crystal, system, method, "shortest Si–O bond length, q = 0 [angstrom]", magnitude of the Si displacement from its lattice site for defect charge 0 [angstrom], "shortest Si–Al bond length, q = -2 [angstrom]", magnitude of the Si displacement from its lattice site for defect charge -2 [angstrom]
rhombohedral LAO, Si atom occupying an O lattice site (Si_O), DD-RSH-CAM, 1.83, 0.23, 2.19, 0.02